Simulation summary

At the HSE06+D3(BJ) level, a sheet of AgSCO3F3 (R-3) (1 layer) shows a calculated Eg (direct) of 5.395 eV.